formula, symmetry, functional, result, observed
triclinic Mg5PtV12O36, "P-1, #2", DFT (r2SCAN), density ρ 4.03 g cm⁻³; E_compound − E_competing phases 22 meV atom⁻¹; cohesive energy per atom 5.74 eV/atom, -
trigonal Hf2(CN2)N2, "P-3m1, #164", r2SCAN+rVV10, density ρ 8.28 g cm⁻³; E_compound − E_competing phases -34 meV atom⁻¹; cohesive energy per atom 7.12 eV/atom, -
cubic Cs2WSiN4, "F-43m, #216", DFT (r2SCAN), density ρ 6.23 g cm⁻³; cohesive energy per atom 5.04 eV/atom, -
Zr4N5, I4, DFT (r2SCAN), density ρ 6.11 g cm⁻³; E_compound − E_competing phases 80 meV atom⁻¹; cohesive energy per atom 6.95 eV/atom; Fermi-level density of states 0.21 per eV per atom, -
Ta2CN, P63/mmc, DFT (r2SCAN), density ρ 14.51 g cm⁻³; E_compound − E_competing phases 116 meV atom⁻¹; cohesive energy per atom 7.99 eV/atom; Fermi-level density of states 0.25 per eV per atom, -
tetragonal Na4W11Si18, "P4/nmm, #129", r2SCAN+rVV10, density ρ 8.17 g cm⁻³; E_compound − E_competing phases 67 meV atom⁻¹; cohesive energy per atom 5.77 eV/atom; Fermi-level density of states 0.22 per eV per atom, -
triclinic Zr13Pd11Cu2Pb13, "P1, #1", DFT (r2SCAN), density ρ 10.00 g cm⁻³; E_compound − E_competing phases 26 meV atom⁻¹; cohesive energy per atom 4.74 eV/atom; Fermi-level density of states 0.21 per eV per atom, -
trigonal BiScTeO6, "P-31c, #163", DFT (r2SCAN), density ρ 6.52 g cm⁻³; E_compound − E_competing phases 24 meV atom⁻¹; cohesive energy per atom 4.80 eV/atom, -
tetragonal Li2CaSiO4, "I-42m, #121", DFT (r2SCAN), density ρ 2.97 g cm⁻³; E_compound − E_competing phases -19 meV atom⁻¹; cohesive energy per atom 5.57 eV/atom, -
trigonal ordered Sr2Ca3O13P3, "P3, #143", DFT (r2SCAN), density ρ 3.57 g cm⁻³; E_compound − E_competing phases 17 meV atom⁻¹; cohesive energy per atom 5.79 eV/atom, -
La3BiS3, P213, r2SCAN+rVV10, density ρ 6.41 g cm⁻³; E_compound − E_competing phases 84 meV atom⁻¹; cohesive energy per atom 5.60 eV/atom, -
tetragonal W5Ge, "P4/nmm, #129", DFT (r2SCAN), density ρ 17.56 g cm⁻³; cohesive energy per atom 7.26 eV/atom; Fermi-level density of states 0.304 per eV per atom, -
monoclinic Zr8Rh4Cu4InSn7, "P2, #3", DFT (r2SCAN), density ρ 7.89 g cm⁻³; E_compound − E_competing phases -15 meV atom⁻¹; cohesive energy per atom 5.17 eV/atom; Fermi-level density of states 0.39 per eV per atom, -
orthorhombic Nd7ThRu8O24, "Pmm2, #25", DFT (r2SCAN), density ρ 8.43 g cm⁻³; E_compound − E_competing phases 95 meV atom⁻¹; Fermi-level density of states 0.10 per eV per atom, -
rhombohedral Sc5Ta2C6F2, "R-3m, #166", DFT (r2SCAN), density ρ 6.32 g cm⁻³; E_compound − E_competing phases 63 meV atom⁻¹; cohesive energy per atom 6.93 eV/atom; Fermi-level density of states 0.26 per eV per atom, -
Ni3IrPt6B, Cmcm, DFT (r2SCAN), density ρ 17.36 g cm⁻³; E_compound − E_competing phases 117 meV atom⁻¹; cohesive energy per atom 5.63 eV/atom; Fermi-level density of states 0.80 per eV per atom, -
ThCN, C2/m, DFT (r2SCAN), density ρ 8.42 g cm⁻³; E_compound − E_competing phases 32 meV atom⁻¹; cohesive energy per atom 7.24 eV/atom, -
trigonal Y2ThO4ClF, "P-3m1, #164", r2SCAN+rVV10, density ρ 6.19 g cm⁻³; E_compound − E_competing phases 64 meV atom⁻¹; cohesive energy per atom 7.13 eV/atom, -
orthorhombic CoNiSi, "Pmc21, #26", DFT (r2SCAN), density ρ 7.65 g cm⁻³; E_compound − E_competing phases 9 meV atom⁻¹; cohesive energy per atom 5.10 eV/atom; Fermi-level density of states 0.48 per eV per atom, -
orthorhombic CsCu6O8, "Pmmm, #47", DFT (r2SCAN), density ρ 4.84 g cm⁻³; E_compound − E_competing phases 14 meV atom⁻¹; cohesive energy per atom 3.93 eV/atom; Fermi-level density of states 0.23 per eV per atom, -
rhombohedral Cs4NaGeWO3F9, "R3m, #160", DFT (r2SCAN), density ρ 4.99 g cm⁻³; cohesive energy per atom 4.55 eV/atom, -
orthorhombic KNiPO4, "Pna21, #33", r2SCAN+U, density ρ 3.26 g cm⁻³; E_compound − E_competing phases 28 meV atom⁻¹, -
tetragonal Ca2CuAlO4, "P4/mmm, #123", DFT (r2SCAN), density ρ 3.87 g cm⁻³; E_compound − E_competing phases 75 meV atom⁻¹; cohesive energy per atom 5.57 eV/atom, -
Ca2IrPd7Al2, Pmmm, revTPSS, density ρ 9.43 g cm⁻³; Fermi-level density of states 0.77 per eV per atom, -
MgTa2O6, Pbcn, DFT (r2SCAN), density ρ 7.92 g cm⁻³; E_compound − E_competing phases 7 meV atom⁻¹; cohesive energy per atom 6.99 eV/atom, -
Zr2Cu3, I4/mmm, DFT (r2SCAN), density ρ 7.71 g cm⁻³; E_compound − E_competing phases 62 meV atom⁻¹; cohesive energy per atom 4.73 eV/atom; Fermi-level density of states 0.42 per eV per atom, -
cubic Ho5Tm3Ir2Al2, "F-43m, #216", DFT (r2SCAN), density ρ 9.93 g cm⁻³; E_compound − E_competing phases 6 meV atom⁻¹; Fermi-level density of states 0.53 per eV per atom, -
orthorhombic Lu2Mo3O12, -, DFT (r2SCAN), density ρ 4.06 g cm⁻³; E_compound − E_competing phases -17 meV atom⁻¹; cohesive energy per atom 6.21 eV/atom, -
B1 ScSb, -, DFT (r2SCAN), density ρ 5.44 g cm⁻³; cohesive energy per atom 4.41 eV/atom; Fermi-level density of states 0.144 per eV per atom, cohesive energy = 774 kJ/mol (heats of formation)
tetragonal Ni2CuSi, "P4/mmm, #123", DFT (r2SCAN), density ρ 8.01 g cm⁻³; E_compound − E_competing phases 101 meV atom⁻¹; cohesive energy per atom 4.76 eV/atom; Fermi-level density of states 0.41 per eV per atom, -
trigonal WBTe3, "P-3m1, #164", r2SCAN+D4, density ρ 8.00 g cm⁻³; E_compound − E_competing phases 165 meV atom⁻¹, -
NiSnF8, Imm2, r2SCAN+rVV10, density ρ 4.61 g cm⁻³; E_compound − E_competing phases 39 meV atom⁻¹; cohesive energy per atom 3.65 eV/atom, -